amorphous InGaZnO4, O atom (bonded to 2 Ga and 2 Zn; 3.61 Å from the defect) at interstitial H (charge -1; as a hydroxyl; nearest metals Ga at 2.3 Å, Ga at 2.4 Å, Ga at 2.7 Å, Zn at 2.7 Å and Zn at 2.7 Å); DFT (r2SCAN) (remark: such values missed their lab check; a learned potential made the glass; the structure isn't a minimum in HSE06; it may ionize in a larger cell; metals trap two of the electrons, and in HSE06 such forms are almost never as stable as charge +1; includes a lasting rearrangement of the glass; the sign means little, as η is near 1); ¹⁷O quadrupolar coupling constant C_Q -3.25 MHz; quadrupolar asymmetry 0.90